DFT results

Task: estimate the r2SCAN+rVV10 result for the (11-20) face of TaNiSi (R-3m) (thickness t = 5.8 Å).
Answer: surface energy 2.5 J/m²

Q: What does SevenNet-l3i5 (machine-learned potential) give for MgCo2B2 (I4/mmm) (remark: without LO-TO splitting)?
A: The highest zone-center phonon is 491 cm⁻¹.